Computed values

r2SCAN meta-GGA run on Li2ScInO4 (I-4m2, no. 119), (100) facet, 8.5 Å film finished: CBM depth below vacuum = 2.30 eV
r²SCAN+rVV10 run on α-quartz GeO2, (0001) facet, 7.7 Å film finished: CBM depth below vacuum = 5.63 eV
DFT (PBEsol) run on R8 Ge (R-3), (11-20) surface, 7.5 Å film, hydrogen-capped finished: CBM depth below vacuum = 3.60 eV
DFT (PBE) run on SiO2 (P21, no. 4), (100) facet, 4.4 Å film finished: CBM depth below vacuum = 2.97 eV [lab value: SiO2 (amorphous): electron affinity = 0.9 eV (300 K, approximate)]
DFT (PBEsol) run on Al2B2N3P (Cm), (010) surface, 6.7 Å film finished: CBM depth below vacuum = 3.33 eV
DFT (PBEsol) run on Ce2ZrO6 (P-3m1, no. 164), (10-10) facet, 6.6 Å film finished: CBM depth below vacuum = 3.76 eV
HSE06 hybrid DFT run on HfThSi2O8 (I-4m2, no. 119), (100) facet, 10.3 Å film finished: CBM depth below vacuum = 2.27 eV
DFT (PBEsol) run on InAlAsSb (R3m, no. 160), (11-20) facet, 6.5 Å film finished: CBM depth below vacuum = 4.85 eV
DFT (PBEsol) run on SnPtS4, two-dimensional crystal finished: CBM depth below vacuum = 4.89 eV
r2SCAN meta-GGA run on NaCuSe (P4/nmm, no. 129), (100) facet, 10.1 Å film finished: CBM depth below vacuum = 3.04 eV
DFT (PBE) run on LaAlO3 (I4/mcm, no. 140), (100) facet, 5.4 Å film finished: CBM depth below vacuum = 2.09 eV
DFT (PBE) run on InBNP (R3m, no. 160), (11-20) facet, 10.2 Å film finished: CBM depth below vacuum = 4.44 eV